Simulation summary

Compound & Space group & System & Method & Remark & Result \\
\hline
α-gallium nitride & - & N interstitial neighboring an As atom occupying a N lattice site, net spin 1 μB at charge +2 and 0 μB at charge +1 & HISS & it has rearranged away from the named sites; one charge is never the lowest (negative U); the pair isn't bound at some charges; from an extrapolated curve; such barriers missed their lab check, and real ones can be far lower & height of the crossing point above the initial-state minimum in the configuration coordinate diagram, hole capture at q = +1 0.28 eV \\
beta-gallium oxide & C2/m & Co atom occupying a Ga lattice site, on the Ga site with 6 O neighbours at a mean 2.00 Å, net spin 0 μB at charge 0 and 1 μB at charge -1, in a metastable form at charge -1 & HISS & the spin is unsure; a lower electronic state was found; a real capture probably passes through an excited state; such barriers missed their lab check, and real ones can be far lower & classical electron capture barrier at charge 0 from the configuration coordinate diagram 0.02 eV; nonradiative electron capture barrier in the Marcus approximation, charge state 0 before capture 0.02 eV \\
IGZO & P2/m & interstitial F atom neighboring an interstitial F atom, with its cations ordered, net spin 0 μB at charge 0 and 1 μB at charge -1, in a metastable form at charge 0 & HSE06 hybrid DFT & a lower electronic state was found; it has rearranged away from the named sites; one charge is never the lowest (negative U); one vibration describes it poorly; such barriers missed their lab check, and real ones can be far lower & classical electron capture barrier at charge 0 from the configuration coordinate diagram 1.76 eV; height of the crossing point above the initial-state minimum in the configuration coordinate diagram, hole capture at q = -1 0.48 eV \\
diamond cubic silicon & - & interstitial Ni atom neighboring a substitutional In atom, net spin 1 μB at charge 0 and 0 μB at charge -1, in a metastable form at charge -1 & r2SCAN meta-GGA & from an extrapolated curve; such barriers missed their lab check, and real ones can be far lower & height of the crossing point above the initial-state minimum in the configuration coordinate diagram, hole capture at q = -1 0.81 eV \\
HfO2 & Pca21 & Sr on Hf's site, net spin 2 μB at charge +2 and 1 μB at charge +1, in a metastable form at charge +1 & r2SCAN meta-GGA & the same atoms are lower as another defect; one charge would lose its carrier to a band; from an extrapolated curve; such barriers missed their lab check, and real ones can be far lower & height of the crossing point above the initial-state minimum in the configuration coordinate diagram, hole capture at q = +1 0.25 eV; Marcus-theory energy barrier to hole capture, initial charge +1 0.25 eV \\
wurtzite AlN & P63mc & Co on Al's site, net spin 3 μB at charge -1 and 2 μB at charge -2 & HSE06 hybrid DFT & such barriers missed their lab check, and real ones can be far lower & classical electron capture barrier at charge -1 from the configuration coordinate diagram 0.13 eV; nonradiative electron capture barrier in the Marcus approximation, charge state -1 before capture 0.13 eV \\
sapphire (alumina) & - & C atom occupying an O lattice site, net spin 1 μB at charge +1 and 2 μB at charge 0 & r2SCAN meta-GGA & one charge is never the lowest (negative U); a lower electronic state was found; one vibration describes it poorly; such barriers missed their lab check, and real ones can be far lower & height of the crossing point above the initial-state minimum in the configuration coordinate diagram, hole capture at q = 0 0.07 eV \\
monoclinic zirconia & P2$_{1}$/c & Ni atom occupying a Zr lattice site, net spin 1 μB at charge +1 and 2 μB at charge 0 & r2SCAN meta-GGA & the same atoms are lower as another defect; the spin is unsure; a lower electronic state was found; from an extrapolated curve; such barriers missed their lab check, and real ones can be far lower & classical electron capture barrier at charge +1 from the configuration coordinate diagram 2.13 eV \\
4H-SiC & P63mc & Mg on Si's site next to interstitial C, on the quasi-cubic site of Si, net spin 1 μB at charge -1 and 0 μB at charge -2 & HISS & such barriers missed their lab check, and real ones can be far lower & classical electron capture barrier at charge -1 from the configuration coordinate diagram 0.03 eV; nonradiative electron capture barrier in the Marcus approximation, charge state -1 before capture 0.02 eV; Marcus-theory energy barrier to hole capture, initial charge -2 2.20 eV \\
rutile titanium dioxide & P4$_{2}$/mnm & Pd atom occupying a Ti lattice site, net spin 1 μB at charge +1 and 0 μB at charge 0 & DD-r2SCAN & the same atoms are lower as another defect; depends on the cell's size; the host also self-traps holes; from an extrapolated curve; such barriers missed their lab check, and real ones can be far lower & height of the crossing point above the initial-state minimum in the configuration coordinate diagram, hole capture at q = 0 0.09 eV; Marcus-theory energy barrier to hole capture, initial charge 0 0.09 eV \\
bixbyite In2O3 & Ia-3 & Y on In's site, on the In site with 6 O neighbours at a mean 2.19 Å, net spin 1 μB at charge +1 and 0 μB at charge 0 & HSE06 hybrid DFT & such barriers missed their lab check, and real ones can be far lower & classical electron capture barrier at charge +1 from the configuration coordinate diagram 0.14 eV \\
beta-silicon nitride & P6$_{3}$/m & P atom occupying a Si lattice site neighboring a P atom occupying a Si lattice site, net spin 0 μB at charge 0 and 1 μB at charge -1 & HSE06 hybrid DFT & it has rearranged away from the named sites; one charge is never the lowest (negative U); such barriers missed their lab check, and real ones can be far lower & height of the crossing point above the initial-state minimum in the configuration coordinate diagram, hole capture at q = -1 2.08 eV \\
α-quartz silica & P3$_{2}$21 & Si vacancy neighboring a Sn atom occupying a Si lattice site, net spin 0 μB at charge 0 and 1 μB at charge -1 & r2SCAN meta-GGA & a lower electronic state was found; the same atoms are lower as another defect; the carrier changes its orbital on the way; one vibration describes it poorly; from an extrapolated curve; such barriers missed their lab check, and real ones can be far lower & classical electron capture barrier at charge 0 from the configuration coordinate diagram 0.29 eV \\